gaseous Ti(C7H9N)Br4 (C7H9N has SMILES Cc1cccc(C)n1), from the crystal with space group C2, 2 formula units per primitive cell by rev-vdW-DF2 => μ 6.85 D, lowest normal-mode frequency (harmonic) 46 cm^-1, average Ti–Br bond length 2.403 Å, average Ti–N bond length 2.243 Å